DFT (LDA) run on orthorhombic Mn2IrRh2PtAlGa [I212121] finished: net magnetic moment = 1.10 μB per atom
SOGGA run on tetragonal DyRuAsO [P4/nmm] finished: net magnetic moment = 1.23 μB per atom
DFT-HSE06 run on cubic Hf2FeCu [Fm-3m] finished: net magnetic moment = 0.08 μB per atom
DFT-PBEsol run on Cr2Mn, (0001) film, about 12 Å thick ({111} on the underlying cubic axes), with W for the outermost Cr finished: net magnetic moment = 0.18 μB per atom
r²SCAN+rVV10 run on rhombohedral LaRuCo2 [R3m], (11-20) face, 6.2 Å thick film finished: net magnetic moment = 1.07 μB per atom
DFT-r2SCAN run on trigonal Co5RuNi6Cu3 [P31m] finished: net magnetic moment = 0.93 μB per atom
HISS run on monoclinic PbMnBr4 [P2/m], 2D slab, 3L finished: net magnetic moment = 0.83 μB per atom
r²SCAN+rVV10 run on rhombohedral Pb2TaRuO6 [R-3], (11-20) face, 8.5 Å thick film finished: net magnetic moment = 0.10 μB per atom
DFT (LDA) run on tetragonal VGeSb [P4/nmm], (1 0 0) face, 5.4 Å thick film (remark: doubtful: the run may have ended in a false, metastable or unconverged electronic or spin state) finished: net magnetic moment = 0.00 μB per atom
DFT-PBEsol run on orthorhombic Ti6TaCo5 [Immm], (0 0 1) face, 18.9 Å thick film finished: net magnetic moment = 0.04 μB per atom
DFT-HSE06 run on YMoO3 [Pnma] (remark: not the ground state) finished: net magnetic moment = 0.60 μB per atom
DFT-HSE06 run on CrPd3Cu3, thin (0001)-oriented layer, ≈11-Å-thick layer, indices in the ordered crystal's lattice basis (remark: not the ground state; doubtful: the cells may be in different spin or electronic states, so their differences needn't come from the stated change) finished: net magnetic moment = 0.60 μB per atom
SOGGA run on trigonal Ba2NiF6 [P-3m1] finished: net magnetic moment = 0.22 μB per atom
DFT-HSE06 run on tetragonal Np2Pd2In [P4/mbm], (1 0 0) face, 3.8 Å thick film (remark: not the ground state) finished: net magnetic moment = 1.79 μB per atom
DFT-r2SCAN run on orthorhombic VNbO4 [Cmm2], (1 0 0) face, 9.9 Å thick film finished: net magnetic moment = 0.21 μB per atom
MS0 run on monoclinic ZrV2Te6 [C2/m], 2D slab, 2L (remark: doubtful: the cells may differ in a second way, such as a distortion that only some of them made, so their differences needn't come from the stated change) finished: net magnetic moment = 0.31 μB per atom
DFT-HSE06 run on orthorhombic Pt3Ni7 [Pmm2], (1 1 0) face, 4.2 Å thick film (remark: doubtful: the cells may be in different spin or electronic states, so their differences needn't come from the stated change) finished: net magnetic moment = 0.82 μB per atom
DFT-r2SCAN run on SrRuO3 [P63/mmc] finished: net magnetic moment = 0.23 μB per atom [experiment: SrRuO3 (orthorhombic): saturation moment per atom 0.28 μB (low temperature)]
BEEF-vdW run on Co5WSi4 [P4/mmm] finished: net magnetic moment = 0.26 μB per atom
DFT-HSE06 run on tetragonal Pt4Ni [I4/m], (1 1 0) face, 4.3 Å thick film finished: net magnetic moment = 0.72 μB per atom
DFT-PBEsol run on half-Heusler CePtBi, (1 1 0) face, 9.6 Å thick film finished: net magnetic moment = 0.28 μB per atom
DFT-r2SCAN run on tetragonal V2CrCo [P4/mmm] (remark: doubtful) finished: net magnetic moment = 0.27 μB per atom
DFT-r2SCAN run on monoclinic Mn2FePtPd8 [Cm] finished: net magnetic moment = 1.20 μB per atom
DFT-PBEsol run on tetragonal ZrVAg2Ga4 [P4mm] finished: net magnetic moment = 0.11 μB per atom
DFT-HSE06 run on rhombohedral CoNi3 [R-3m], (10-10) face, 4.2 Å thick film (remark: doubtful: the cells may be in different spin or electronic states, so their differences needn't come from the stated change) finished: net magnetic moment = 1.16 μB per atom
DFT-r2SCAN run on Ti2MnSe4S2 [C2/m] finished: net magnetic moment = 0.34 μB per atom
DFT-PBEsol run on trigonal NbMoCo4 [P-3m1], (10-10) face, 12.1 Å thick film (remark: doubtful) finished: net magnetic moment = 0.21 μB per atom
DFT (LDA) run on AuCu3-type USn3, (1 1 1) face, 5.2 Å thick film (remark: not the ground state; doubtful) finished: net magnetic moment = 0.61 μB per atom
DFT-r2SCAN run on triclinic Li2TlMnBr6 [P-1], (1 0 0) face, 10.4 Å thick film finished: net magnetic moment = 0.40 μB per atom
DFT (LDA) run on monoclinic Fe2Co2Al7 [C2/m] finished: net magnetic moment = 0.29 μB per atom
DFT-HSE06 run on VS [Pnma], (110) surface, 5.5 Å film (remark: doubtful) finished: net magnetic moment = 0.88 μB per atom
rev-vdW-DF2 run on trigonal Ce2GeCl2 [P-3m1] finished: net magnetic moment = 0.37 μB per atom